{"formula": "Si(100) 2×1 with both atoms of every dimer bearing one H", "case": "etch step (*Si)2(*SiH)SiH + HCl(g) → (*Si)2SiHCl + *SiH2 (HCl breaking the Si-Si dimer bond), 1.18 nm² surface cell", "xc": "r2SCAN+rVV10", "length of the Si–Cl bond formed in the reaction, in the product geometry [Å]": 2.07, "length of the Si–H bond formed in the reaction, in the product geometry [Å]": 1.48}